At the r2SCAN level, RuTiCa4O8 [Cmmm, No. 65] shows a magnetization M of 0.1 μ_B/atom.